DFT results

PBEsol predicts that tetragonal zirconium tungsten telluride ZrWTe8 (110) in P422, no. 89 (9.1 Å thin film) has an electronic density of states near the Fermi level (within about 0.2 eV) of 0.425 states/eV per atom.
PBE+D3(BJ) gives an isolated sheet of monoclinic NbW2S4Se2 in Cm, no. 8 (1 ML) an electronic density of states near the Fermi level (within about 0.2 eV) of 0.412 states/eV per atom.
r2SCAN gives hexagonal barium tantalum sulfide BaTaS3 (10-10) in P63/mmc, no. 194 (5.9 Å thin film) (remark: doubtful) an electronic density of states near the Fermi level (within about 0.2 eV) of 0.283 states/eV per atom.
r²SCAN+rVV10 predicts that monoclinic cobalt hafnium zirconium silicide Co4HfZrSi4 (010) in C2/m, no. 12 (7.4 Å thin film) has an electronic density of states near the Fermi level (within about 0.2 eV) of 0.908 states/eV per atom.
r2SCAN predicts that orthorhombic Ti-Co-Ni-Al compound TiCoNi2Al2 (010) in Amm2, no. 38 (8.1 Å thin film) has an electronic density of states near the Fermi level (within about 0.2 eV) of 0.717 states/eV per atom.
PBE+D3(BJ) predicts that an isolated sheet of trigonal ZrSeTe in P3m1, no. 156 (2 layers thick) has an electronic density of states near the Fermi level (within about 0.2 eV) of 0.252 states/eV per atom.
PBE predicts that hexagonal niobium phosphide NbP in P-6m2, no. 187 has an electronic density of states near the Fermi level (within about 0.2 eV) of 0.252 states/eV per atom and an average Fermi velocity of 3.165 10⁵ m/s.
BLYP gives the (0001) surface of WRh3 in P63/mmc (10.8 Å film) an electronic density of states near the Fermi level (within about 0.2 eV) of 1.055 states/eV per atom.
LDA predicts that orthorhombic zirconium titanium silicide ZrTiSi2 (100) in Pmn21, no. 31 (9.3 Å thin film) has an electronic density of states near the Fermi level (within about 0.2 eV) of 0.514 states/eV per atom.
LDA gives orthorhombic K-Hg compound KHg2 (110) in Imma, no. 74 (10.8 Å thin film) (remark: doubtful) an electronic density of states near the Fermi level (within about 0.2 eV) of 0.475 states/eV per atom.
r2SCAN gives TiNbGe4 in Amm2 an electronic density of states near the Fermi level (within about 0.2 eV) of 0.525 states/eV per atom.
PBE predicts that a (001) surface slab of Li-Zn compound LiZn (thickness: approx. 7 Å) (remark: doubtful) has an electronic density of states near the Fermi level (within about 0.2 eV) of 0.486 states/eV per atom.